Crystal  Space group  System  Method  Defect formation energy [eV]
RuO₂  Pa-3  neutral point defect Va_O, O-rich case, periodic cell with 24 atoms  PBEsol  3.97